Simulation summary

crystal  space group  method  formation energy from the elements [eV/atom]
RbSr2AsI2  P-6m2  PBEsol  -1.46